vdW-DF2 run on Ge2Si7C3 in Cm, #8 finished: density of states N(E) averaged over approximately EF ± 0.4 eV = 0.086 states/eV per atom
PBEsol run on Pt6AuCu5 in Immm, #71 finished: density of states N(E) averaged over approximately EF ± 0.4 eV = 1.053 states/eV per atom, G_Hill = 61.80 GPa, E_Hill = 169.9 GPa, Poisson's ratio νH in the Hill approximation = 0.375, longitudinal wave speed cL in a polycrystal = 4.261 km s⁻¹, transverse sound velocity vt of the polycrystalline aggregate = 1.908 km s⁻¹
r2SCAN run on Ca4Ni3Bi8 in P-4m2, #115 finished: density of states N(E) averaged over approximately EF ± 0.4 eV = 0.633 states/eV per atom
WC run on V2RuSi2 in P4/mbm, #127 finished: density of states N(E) averaged over approximately EF ± 0.4 eV = 0.957 states/eV per atom
HSE06 run on Nb7Mo in P4/mmm, #123, V_Nb^0 center (site 4 of 4), 32 atoms per supercell finished: density of states N(E) averaged over approximately EF ± 0.4 eV = 1.066 states/eV per atom
SG4 run on Pt5Zn in P4/mmm, Ni substituting for Pt (site 2 of 3), 1 in 20 finished: density of states N(E) averaged over approximately EF ± 0.4 eV = 1.103 states/eV per atom
rVV10 run on Ti2PS2 in R-3m, #166, vanadium replacing titanium, on 1 of 14 sublattice sites finished: density of states N(E) averaged over approximately EF ± 0.4 eV = 0.508 states/eV per atom, spin polarization near the Fermi level = 2.01 %, total spin moment per cell = 0.837 μB, highest spin magnetic moment among all atomic sites = 0.955 μB
rMS-RPBEl run on SrGa6 in P4/mmm, #123, B_i^0 center, 28 atoms per supercell finished: density of states N(E) averaged over approximately EF ± 0.4 eV = 0.308 states/eV per atom